First-principles data

crystal, space group, case, functional, result
SnZn2SeS2, C2/m, keeping the SnNi2SeS2 lattice, vdW-DF2, density of states within about 0.4 eV of the Fermi level 0.162 states/eV per atom
HfZrVSe6, P312, -, r2SCAN+rVV10, density 6.151 g/cm³; mean distance to the nearest neighbour 2.586 Å; lattice constant a 6.361 Å; lattice constant c 6.122 Å; mean distance from the V site to its 6 nearest neighbours 2.565 Å